First-principles data

monoclinic Al<sub>2</sub>Ga<sub>3</sub>InN<sub>6</sub> (space group Pm) by SevenNet-l3i5 (machine-learned potential) -> Debye temperature derived from elastic moduli 577.9 K